Compound; System; Method; Shortest F(adsorbate)-Ru(surface) bond length [Å]
fluorine atom bound to the bare ruthenium(10-10) surface; coverage 1.09 per nm²; vdW-DF2; 2.18